TiV2Mo (Fm-3m), (110) surface, 6.5 Å film by LDA (remark: doubtful: it includes the strain energy of another functional's geometry) → E_surf 2.7 J/m^2
(010) Ag3Cd2BiO6 surface (C2/m, no. 12), 15.2 Å thick film by r2SCAN → E_surf 0.6 J/m^2
(101) WFe5Al4 surface (P4/mmm, no. 123), 5.6 Å thick film by PET-OMat-S (machine-learned potential) → E_surf 2.4 J/m^2
(11-20) CaZnSbH surface (R-3m, no. 166), 4.3 Å thick film by HISS+SOC (remark: doubtful: it includes the strain energy of another functional's geometry) → E_surf 0.5 J/m^2
Sc2IrO6 (P42/mnm), (001) surface, 9.3 Å film by PBEsol → E_surf 1.4 J/m^2
(10-10) LaPd2Ga surface (P6_3/mmc, no. 194), 11.4 Å thick film by MACE-MPA-0 (machine-learned potential) → E_surf 1.2 J/m^2
(11-20) BaSrTe2 surface (R3m, no. 160), 4.7 Å thick film by HSE06 → E_surf 0.4 J/m^2
(110) LaYNi2Ge4 surface (Amm2, no. 38), 5.9 Å thick film by r²SCAN+rVV10 (remark: doubtful: it includes the strain energy of another functional's geometry) → E_surf 1.4 J/m^2
(010) PtPd5 surface (C2/m, no. 12), 8.2 Å thick film by HSE06 (remark: doubtful: it includes the strain energy of another functional's geometry) → E_surf 1.6 J/m^2
Ga2AlAs3 (Cc), (010) surface, 3.5 Å film by r²SCAN+D3(BJ)+SOC (remark: doubtful: it includes the strain energy of another functional's geometry) → E_surf 0.7 J/m^2
La3AuGa2 (P4/mmm), (110) surface, 10.6 Å film by rMS-RPBEl (remark: doubtful: it includes the strain energy of another functional's geometry) → E_surf 0.7 J/m^2
(101) Ba4CaF10 surface (I4/m, no. 87), 10.2 Å thick film by r2SCAN → E_surf 0.6 J/m^2
(11-20) KNaGe2As2 surface (P3m1, no. 156), 3.8 Å thick film by PET-OMAD-S (machine-learned potential) → E_surf 0.4 J/m^2
LuH2O2Cl (P21/m), (010) surface, 6.9 Å film by SCAN+rVV10 (remark: doubtful: it includes the strain energy of another functional's geometry) → E_surf 0.7 J/m^2
(100) LaCuS2 surface (Pnma, no. 62), 14.3 Å thick film by r²SCAN+SOC (remark: doubtful: it includes the strain energy of another functional's geometry) → E_surf 0.5 J/m^2
(100) YNi4Sn6 surface (I-42m, no. 121), 10.1 Å thick film by HSE06 (remark: doubtful: it includes the strain energy of another functional's geometry) → E_surf 0.9 J/m^2
Mn2IrSi (F-43m), (110) surface, 4.1 Å film by SevenNet-l3i5 (machine-learned potential) → E_surf 1.8 J/m^2
HfZrTa2Si2 (I4mm), (100) surface, 9.5 Å film by r²SCAN+SOC (remark: doubtful: it includes the strain energy of another functional's geometry) → E_surf 2.6 J/m^2
(100) Hg2SeTe surface (Pmn2_1, no. 31), 4.5 Å thick film by PET-OMAD-S+D3(BJ) (machine-learned potential) → E_surf 0.3 J/m^2
(101) Nb5WMn4 surface (P4/mmm, no. 123), 12.0 Å thick film by PBEsol → E_surf 3.1 J/m^2
(100) LiSrBi surface (P4/nmm, no. 129), 4.8 Å thick film by PBEsol+D3(BJ) (remark: doubtful: it includes the strain energy of another functional's geometry) → E_surf 0.9 J/m^2
(11-20) SrPbSe2 surface (R-3m, no. 166), 6.5 Å thick film by SevenNet-0 (machine-learned potential) → E_surf 0.5 J/m^2
CoNi2Zn (P4/mmm), (110) surface, 7.1 Å film by r2SCAN → E_surf 2.1 J/m^2
Nb4Ru5Co (C2/m), (100) surface, 13.3 Å film by r2SCAN → E_surf 2.8 J/m^2